With PET-OMat-S (machine-learned potential), we obtain for the (11$\bar{2}$0) face of Ge$_{2}$SiC (No. 156) (8.8 Å film) a surface energy σ of 0.61 J m⁻².
With GGA-PBE, we obtain for the (11$\bar{2}$0) face of ordered In$_{0.5}$Ga$_{0.5}$Bi (No. 156) (7.0 Å film) a surface energy σ of 0.22 J m⁻².
With GGA-PBEsol, we obtain for the (1 0 0) face of Ga$_{2}$AlAs$_{2}$Sb (No. 119) (6.3 Å film) (remark: doubtful: it includes the strain energy of another functional's geometry) a surface energy σ of 0.70 J m⁻².
Calculations on the (1 0 0) face of ZrPtSi$_{2}$ (No. 31) (8.2 Å film) with BLYP (remark: doubtful: it includes the strain energy of another functional's geometry) yield a surface energy σ of 0.54 J m⁻².
Calculations on the (110) surface of TiAuCu2 (P4/mmm) (8.9 Å film) with GGA-PBE (remark: doubtful: it includes the strain energy of another functional's geometry) yield a surface energy σ of 1.23 J m⁻².
Calculations on the (1 1 0) face of TaRu$_{2}$Al (No. 123) (8.7 Å film) with PET-OMAD-S (machine-learned potential) yield a surface energy σ of 2.58 J m⁻².
With SevenNet-0 (machine-learned potential), we obtain for the (1 0 0) face of VWN$_{2}$ (No. 44) (4.2 Å film) a surface energy σ of 2.04 J m⁻².
With GGA-PBEsol, we obtain for the (1 0 0) face of Zr$_{2}$Co$_{2}$In (No. 127) (3.5 Å film) a surface energy σ of 1.89 J m⁻².
Calculations on the (110) surface of ZrPtSn (F-43m) (13.6 Å film) with GGA-PBE yield a surface energy σ of 1.72 J m⁻².
With rigid-ion Morse (force field), we obtain for the (1 0 0) face of ordered Sn$_{0.5}$Ge$_{0.5}$O$_{2}$ (No. 65) (12.9 Å film) a surface energy σ of 2.10 J m⁻².
With PBE+U, we obtain for the (0 0 1) face of ZnSnO$_{3}$ (zinc metastannate) (No. 12) (11.8 Å film) (remark: doubtful: it includes the strain energy of another functional's geometry) a surface energy σ of 0.66 J m⁻².
Calculations on the (1 1 0) face of Ru$_{3}$Ni (No. 36) (13.5 Å film) with r²SCAN (remark: doubtful: it includes the strain energy of another functional's geometry) yield a surface energy σ of 3.22 J m⁻².
With PET-MAD-S 1.6 (machine-learned potential), we obtain for the (0 1 0) face of CaZnF$_{4}$ (No. 65) (10.6 Å film) a surface energy σ of 0.59 J m⁻².
Calculations on the (10$\bar{1}$0) face of Mg$_{2}$PtSi (No. 194) (11.1 Å film) with GGA-PBEsol yield a surface energy σ of 1.55 J m⁻².
Calculations on the (1 0 0) face of In$_{2}$AlN$_{3}$ (No. 36) (5.1 Å film) with LDA (remark: doubtful: it includes the strain energy of another functional's geometry) yield a surface energy σ of 1.88 J m⁻².
With GGA-PBEsol, we obtain for the (0 1 0) face of Zr$_{2}$GaBi (No. 38) (3.9 Å film) a surface energy σ of 1.55 J m⁻².
Calculations on the (11$\bar{2}$0) face of ordered In$_{0.8}$Al$_{0.2}$As$_{0.4}$Sb$_{0.6}$ (No. 160) (9.0 Å film) with r²SCAN yield a surface energy σ of 0.47 J m⁻².
Calculations on the (110) surface of Mg2PdZn (P4/mmm) (4.5 Å film) with GGA-PBEsol yield a surface energy σ of 1.04 J m⁻².
With LDA, we obtain for the (0 0 1) face of rock-salt tin telluride (16.0 Å film) a surface energy σ of 0.31 J m⁻².
Calculations on the (11$\bar{2}$0) face of InBP$_{2}$ (No. 156) (5.5 Å film) with LDA (remark: doubtful: it includes the strain energy of another functional's geometry) yield a surface energy σ of 0.48 J m⁻².
Calculations on the (1 1 0) face of half-Heusler ScNiSb (No. 216) (4.3 Å film) with SevenNet-0+D3(BJ) (machine-learned potential) yield a surface energy σ of 1.50 J m⁻².
With TPSS, we obtain for the (1 1 0) face of AlSb (aluminum antimonide) (No. 216) (6.5 Å film) (remark: doubtful: it includes the strain energy of another functional's geometry) a surface energy σ of 0.58 J m⁻².
With MACE-MPA-0 (machine-learned potential), we obtain for the (10$\bar{1}$0) face of TiSiC$_{2}$ (No. 186) (5.6 Å film) a surface energy σ of 1.86 J m⁻².
With LDA, we obtain for the (010) surface of ZnGeN2 (P21/c) (15.9 Å film) (remark: doubtful: it includes the strain energy of another functional's geometry) a surface energy σ of 1.56 J m⁻².